[RPA@r2SCAN] hexagonal AuS in #194: enthalpy of formation = 0.33 eV atom⁻¹